Calculated properties

4H-SiC (space group P6_3mc), complex formed by boron incorporated on the silicon sublattice and magnesium incorporated on the silicon sublattice, 4H polytype, charge 0, spin 3/2, on the quasi-cubic site of Si and the quasi-cubic site of Si, about C1 symmetry, nucleus: Si with 4 C at 1.85 to 1.88 Å, 5.08 Å from the atom with the most spin
functional: PBEsol on HSE06 geometries
remark: the ground state is unsure
net spin within the atom's Voronoi cell: 0.009 electrons

t-phase Hf0.5Zr0.5O2 (P42/nmc) doped with 3.12% Ga (cation-site basis) and 1.56% F (anion-site basis), unstressed, disorder represented by a single Zr16Hf15GaO63F quasirandom cell
functional: r2SCAN
remark: not checked against measurements; the tetragonal cell is distorted, and is tetragonal only on average
mean electronic dielectric constant: 4.80

rock-salt SrO with 4 Be for Sr in 16 formula units, one quasi-random cell, stress-free
functional: r²SCAN+rVV10
remark: not checked against measurements
energy ΔE relative to a phase-separated mixture of 0.75 SrO (B1) and 0.25 BeO (B4): 286.9 meV per formula unit

Ru(0001) fully covered with fcc-site H, Si atom (bonded to 3 H, and to 3 Ru of the surface) of intact adsorbed SiH2, at a coverage of 0.99/nm²
functional: r²SCAN ΔSCF on r²SCAN+rVV10 geometries
remark: not checked against measurements; a bond of the surface opens
shift in Si 2p3/2 core ionisation energy (binding energy plus adsorbate-free surface work function) relative to silicon attached to 2 H in SiH2 gas: -3.71 eV
silicon 2p3/2 chemical shift (initial-state part, relative to silicon bonded to 2 H in SiH2 vapour, after adding the work function of the surface without adsorbates): 0.24 eV
final-state (FS) term of the Si 2p3/2 CLS (ref. Si bound to 2 H in SiH2 gas, adsorbate-free surface WF added): -3.95 eV

MgZnO2 (Pmc2₁) with 12.5% Ce substitution for Zn (2.6×10²¹ cm⁻³), ordered-alloy model without spin-orbit coupling, periodic arrangement of neutral dopant atoms, undoped bulk r2SCAN cell dimensions
functional: TASK on r²SCAN geometries
remark: not checked against measurements; its carriers are neither clearly free nor bound
mean energy of the lowest majority-spin Ce f level in the conduction band (above the valence band edge): 4.85 eV
bottom of the lowest majority-spin Ce f level in the conduction band (above the valence band edge): 4.66 eV
top of the lowest majority-spin Ce f level in the conduction band (above the valence band edge): 5.28 eV
filling of the lowest majority-spin Ce f level in the conduction band: 81 %
share on Ce of the lowest majority-spin Ce f level in the conduction band: 87 %

Si0.5Ge0.5(100)-(2×1) surface, each dimer atom capped by one Cl, etch step (*Ge)(*Si)GeCl2 + Cl(g) → (*Si)GeCl3 + *Ge• (Cl• breaking the Ge-Ge back bond; once the site has reacted with 1 Cl2), at a site where one Ge atom starts bonded to Cl at 2.18, Cl at 2.27, Si at 2.44, Ge at 2.53 Å, 1.22 nm² cell
functional: r²SCAN+rVV10
remark: includes the strain of a crowded layer; one random arrangement of the alloy; the saddle may be that of another motion; without the halogen atom's spin-orbit coupling
zero-point vibrational energy correction to the TS energy, with separated reactants as the zero of energy: 0.01 eV

dangling bond of C3≡Si• type near the SiO2/4H-SiC(11-20) interface, 0.8 Å into the 4H-SiC from interface 1, total charge +1, reaction: Si-H + H in a bond of the channel → bare Si + H2
functional: r2SCAN
remark: one path at one site in one model; the bonds that change differ from those named; the H2 is bound to the site; may include a change elsewhere in the stack; the same calculation in HSE06 missed its lab check
initial-state energy vs. neutral dangling bond plus gaseous H2 plus a hole at EV of 4H-SiC: -1.62 eV
TS energy w.r.t. neutral DB + H2(g) + h⁺ at E_VBM(4H-SiC): -0.56 eV
relative energy of the final state (reference: neutral DB, H2 gas molecule, hole at EV of 4H-SiC): -1.34 eV

amorphous Ta2O5 with 4.7 OH per nm², surface O atom (bonded to H and Ta, and to Al of the adsorbate; 0.8 Å below the adsorbate-free surface's top heavy atom; one of 2 alike) beside the adsorbed product of the step O-H* + AlCl3 → O-AlCl2* + HCl, coverage 0.79 per nm²
functional: r²SCAN+rVV10
remark: one small patch, and a learned potential made the glass; the surface is metastable, as it has a lower form; the product may have lower forms
oxygen–hydrogen bond length: 0.96 Å
oxygen–tantalum bond length: 2.08 Å
length of the O-Al bond to the adsorbed species: 1.87 Å

amorphous In-Ga-Zn oxide (In:Ga:Zn = 1:1:2), Ga atom (bonded to 4 O; 1.55 Å from the defect) at an O vacancy (charge 0; the missing O was bonded to 2 In and 1 Ga; nearest metals Ga at 1.5 Å, In at 1.7 Å, In at 2.2 Å, Ga at 3.3 Å and Ga at 3.5 Å)
functional: HSE06 on r²SCAN geometries
remark: such values missed their lab check; a learned potential made the glass
⁷¹Ga quadrupole coupling C_Q (eQV_zz/h): 6.3 MHz

Ir(111) with a quarter monolayer of O adsorbed at fcc hollows in a (2×2) pattern, C atom (bonded to O and Co, and to 3 Ir of the surface) of intact adsorbed Co(CO)3(NO), at a coverage of 0.98/nm²
functional: r²SCAN+rVV10
remark: partly dissociated, with a bond stretched by over 18%; at best metastable, as a reacted form is lower
carbon–oxygen bond length: 1.24 Å
carbon–cobalt bond length: 1.92 Å
minimum C–Ir bond distance to the substrate: 2.11 Å
longest adsorbate–surface C–Ir bond: 2.56 Å
Δz above the uppermost heavy atom of the adsorbate-free surface: 0.5 Å

zinc blende GaP, complex formed by oxygen incorporated on the phosphorus sublattice and a gallium vacancy defect, charge 0, spin 1, about C3v symmetry, nucleus: Ga with 4 P at 2.36 to 2.37 Å, 4.65 Å from the atom with the most spin, mean of 3 alike
functional: r²SCAN on HSE06 geometries
remark: the isotropic part lacks core polarization; in a test radical the isotropic part was over 25% off the all-electron value
A_iso(⁶⁹Ga): -5.49 MHz
dipolar hyperfine coupling T(⁶⁹Ga) (A∥ = A_iso + 2T): -0.19 MHz

diamond cubic Si (space group Fd-3m), B on Si's site next to interstitial Ni, charge 0, spin 1/2, about Cs symmetry, nucleus: Si with 4 Si at 2.35 to 2.37 Å, 4.68 Å from the atom with the most spin
functional: HSE06
remark: the isotropic part lacks core polarization
²⁹Si principal hyperfine coupling constant (smallest in magnitude): -10.1 MHz
²⁹Si A-tensor principal component of second-largest magnitude: -10.5 MHz
silicon-29 hyperfine interaction along the principal axis of strongest coupling: -16.7 MHz

the gas-phase ion-pair formation e⁻ + NbCl4(OiPr) → NbCl4⁻ + OiPr⁺ (rearranged) + e⁻
functional: ωB97M-V//ωB97X-D3(BJ)
remark: not checked against measurements
0 K thermochemical limit for the reaction: 6.13 eV

gas-phase dissociation Cr(CO)4(CNMe)⁻ → Cr(CO)3(CNMe)⁻ + CO, CNMe: methyl isocyanide
functional: ωB97M-V//ωB97X-D3(BJ)
remark: not checked against measurements
0 K dissociation energy: 1.78 eV

monoclinic HfO2, complex formed by strontium incorporated on the hafnium sublattice and an interstitial copper atom, charge 0, spin 1/2, about C1 symmetry, nucleus: O with 1 Cu at 1.92 Å and 3 Hf at 2.13 to 2.20 Å, 1.92 Å from the atom with the most spin
functional: HSE06
isotropic hyperfine interaction with the oxygen-17 nucleus: -34.1 MHz
¹⁷O anisotropic HFCC A_aniso (A∥ = A_iso + 2A_aniso): -17.0 MHz
¹⁷O NQCC: -3.05 MHz
EFG asymmetry (Vxx − Vyy)/Vzz: 0.58
net spin within the atom's Voronoi cell: 0.092 electrons
l = 0 projected spin population in the atom's PAW sphere: 0.004 electrons

bare C54-TiSi2(001), Si atom (bonded to 3 H and Cl, and to Ti of the surface) of intact adsorbed SiH3Cl, coverage 0.64 per nm²
functional: RPBE ΔSCF on r²SCAN+rVV10 geometries
remark: its lab check passed, but had no case like this; the thin slab distorts; the surface is metastable, as it has a lower form; at best metastable, as a reacted form is lower
Si 2p3/2 binding energy (referenced to the Fermi level, calibrated to one measured line): 100.44 eV
Si 2p3/2 BE shift from the substrate signal: 1.36 eV

isolated Fe adatom on NH-terminated TiN(111) (1 ML NH on the sites of the next N layer)
functional: RPBE
remark: the same calculation in r2SCAN+rVV10 missed its lab check on metal adatoms; an idealized termination
adatom adsorption energy E_ads (gas-phase atom as zero, negative if bound): -2.319 eV

a-In-Zn-O (cation ratio In:Zn = 2:1), O atom (neighbours In at 2.04 Å (which has 4 O), In at 2.10 Å (5 O), In at 2.34 Å (5 O), In at 2.47 Å (6 O); 2.39 Å from the defect) at an O vacancy (charge +2; the missing O was bonded to 3 In and 1 Zn; nearest metals In at 2.3 Å, In at 2.3 Å, In at 2.6 Å, Zn at 2.7 Å and In at 3.3 Å)
functional: r2SCAN
remark: not checked against measurements; a learned potential made the glass; includes a lasting rearrangement of the glass; without the cell's charged background, about 0.2 eV higher per unit of positive charge; with the core hole its sign may differ
O 1s binding energy shift in the initial-state approximation, relative to the O mean in the pristine film: 0.45 eV
initial-state O 1s core-level binding energy shift relative to the same atom in the defect-free structure: 0.54 eV

Mn at the Σ13 (431)[-111] symmetric tilt grain boundary in bcc Mo, substituting for Mo, 3.95 solute atoms per nm²
functional: LDA + Landauer transport
remark: the same calculation in r2SCAN missed its lab check on pure metals' clean boundaries; what a magnetic solute adds depends strongly on the functional; the functionals differ on the solute's moment; may not be converged
RA of the spin-up channel alone: 1.67 fΩ m²
RA_↓: 1.56 fΩ m²

a-In-Ga-O (cation ratio In:Ga = 2:1), O atom (bonded to 3 In and 1 Ga; 2.83 Å from the defect) at an O vacancy holding one H (charge +1; as H on metal; the missing O was bonded to 2 In and 1 Ga; nearest metals Ga at 1.9 Å, In at 2.1 Å, In at 2.4 Å, Ga at 3.0 Å and In at 3.1 Å)
functional: HSE06 on r²SCAN geometries
remark: such values missed their lab check; a learned potential made the glass
¹⁷O quadrupolar coupling constant C_Q: 3.78 MHz

ordered Hf0.5Zr0.5O2 (space group Pc), complex formed by silicon incorporated on the hafnium sublattice and an interstitial hydrogen atom, polar orthorhombic phase, Hf and Zr in alternate (001) planes, charge 0, spin 1/2, about C1 symmetry, nucleus: O with 1 Si at 1.64 Å, 1 Hf at 2.21 Å and 1 Zr at 2.22 Å, 1.64 Å from the atom with the most spin
functional: PBEsol on HSE06 geometries
remark: this charge is never the stable one
isotropic hyperfine interaction with the oxygen-17 nucleus: -52.6 MHz
¹⁷O anisotropic HFCC A_aniso (A∥ = A_iso + 2A_aniso): -11.9 MHz
net spin within the atom's Voronoi cell: 0.073 electrons

MoI4/MoSi2(112) adsorption system (tetragonal phase, Si-terminated, 16.9 Si/nm² preadsorbed), supercell area of 1.24 nm²
functional: optB88-vdW//rev-vdW-DF2
remark: the same calculation in rev-vdW-DF2 missed its lab check on clean surfaces; the surface itself rearranges; the layer rearranges into a lower form than its reference; the layer has a lower arrangement that the search missed
Ead (negative = bound): -3.50 eV

gaseous In(OH), name: hydroxoindium
functional: binary-encounter-Bethe (BEB) theory on G0W0 levels//ωB97X-D3(BJ)
remark: not checked against measurements
Maxwellian electron-impact ionization rate coefficient at Te = 2 eV: 2.9e-16 m³/s
Maxwellian electron-impact ionization rate coefficient at Te = 3 eV: 2e-15 m³/s
Maxwellian electron-impact ionization rate coefficient at Te = 5 eV: 1.1e-14 m³/s
Maxwellian electron-impact ionization rate coefficient at Te = 10 eV: 4.9e-14 m³/s

m-ZrO2, complex formed by tantalum incorporated on the zirconium sublattice and an oxygen interstitial, charge 0, spin 1/2, about C1 symmetry, nucleus: O with 2 O at 2.03 to 2.30 Å and 3 Zr at 2.11 to 2.38 Å, part of the defect and with the most spin
functional: DD-PBE0 on HSE06 geometries
remark: this charge is never the stable one
isotropic hyperfine interaction with the oxygen-17 nucleus: -54.1 MHz
¹⁷O anisotropic HFCC A_aniso (A∥ = A_iso + 2A_aniso): -93.4 MHz
¹⁷O NQCC: -8.14 MHz
net spin within the atom's Voronoi cell: 0.577 electrons

clean α-Al2O3(0001), surface Al atom (bonded to 3 O, and to F of the adsorbate; 0.2 Å above the adsorbate-free surface's top heavy atom) beside intact adsorbed CH2F2, at a coverage of 0.73/nm²
functional: HSE06 ΔSCF on r²SCAN+rVV10 geometries
remark: its lab check passed, but had no case like this
Al 2p3/2 BE shift from the substrate signal: 0.34 eV

amorphous SiO2 with an amorphous Hf0.5Zr0.5O2 overlayer, Si atom (bonded to 3 O at 1.60 to 1.65 Å and 1 Si at 2.58 Å; 1.4 Å from the defect's centre; 3.4 Å into the amorphous SiO2 from the interface) at an O vacancy (charge 0; 3.1 Å into the amorphous SiO2 from the interface) in a stack
functional: r²SCAN ΔSCF on HSE06 geometries
remark: atoms' shifts narrowly missed their lab check; one small model of the interface; the frozen core made Si's shifts 12% too large in test molecules
EB(Si 2p, with defect) − EB(Si 2p, same atom without defect): -0.64 eV

wurtzite GaN, complex formed by aluminum incorporated on the gallium sublattice and magnesium incorporated on the gallium sublattice, charge -1, atom: Al with 4 N at 1.85 to 1.91 Å, part of the defect
functional: HSE06 ΔSCF on r²SCAN geometries
remark: such values missed their lab check, which had only other elements
Al 2p core-level binding energy shift relative to substitutional Al on the Ga site in charge state 0: -0.54 eV

Al2Pt (space group Fm-3m), vacancy-assisted iron migration, Al sublattice, paired with V_Al, rich limits at the elemental references or the onset of spontaneous vacancy formation, other compounds not considered
functional: PBEsol on r²SCAN geometries
remark: the same calculation in r2SCAN missed its lab check; diffusion in real samples may be far faster
activation energy of diffusion with equilibrium vacancies, Pt-rich: 2.15 eV
activation energy of diffusion with equilibrium vacancies, Al-rich: 3.45 eV

a-In–Ga–Zn–O with cation ratio In:Ga:Zn = 1:3:6, O atom (bonded to 1 In and 2 Zn; 3.31 Å from the defect) at interstitial H (charge +1; as a hydroxyl; nearest metals Zn at 2.5 Å, Zn at 2.5 Å, Zn at 2.6 Å, Ga at 3.1 Å and In at 3.6 Å)
functional: LAK on r²SCAN geometries
remark: such values missed their lab check; a learned potential made the glass; includes a lasting rearrangement of the glass
¹⁷O quadrupolar coupling constant C_Q: 4.32 MHz

OH-covered a-SiO2 with 4.1 OH sites per nm², reaction O-H* + O-Al(OMe)2* → (O)2Al(OMe)* + MeOH (later ligand exchange; following O-H* + Al(OMe)3 → O-Al(OMe)2* + MeOH; the grafted Al is bonded to one O and one OH of the surface), cell area 1.45 nm²
functional: HSE06-D3(BJ)//r²SCAN+rVV10 with a CCSD(T) cluster correction
remark: r2SCAN+rVV10 missed its lab check on barriers; one patch of a glass that a learned potential made
Ea: 0.23 eV
E(TS) − E(adsorbed products): 0.37 eV
overall activation energy (maximum energy increase from any state to any later state, including desorption): 1.70 eV

ordered Mg0.5Zn0.5Se (space group P-4m2), tantalum incorporated on the magnesium sublattice, ordered compound, μi set to the pure elements
functional: rev-vdW-DF2 with HSE06 band edges
remark: not checked against measurements
defect formation energy at mid-gap: 3.58 eV
stable charge state q at midgap EF: 2 e

HF-induced splitting of VO(OH)2-OVO(OH)2 (V2O5 model cluster) at its V–O bond under aqueous conditions, 3 added explicit waters, c(etchant) = 1 mol/L, via initial addition of the new group to the metal
functional: ωB97M-V/SMD//B3LYP-D4
remark: this method missed its lab check; includes the metal's uptake of water; the metal may hold too few waters; forms with a further bridge, which can be much lower, were left out
E_elec(RC) rel. to isolated reactants: -28.0 kJ/mol
ΔEel(INT1, bond intact, new non-aqua ligand on the metal) vs. separated reactants: -69.0 kJ/mol
Eel(TS2, H transfer) − Eel(separated reactants): -30.7 kJ/mol
relative electronic energy of intermediate 2 with the bond uncleaved and a new ligand other than water at the metal center (separated reactants = 0): -54.6 kJ/mol
ΔEel of the V–O bond-breaking transition state TS3 vs. separated reactants: -28.6 kJ/mol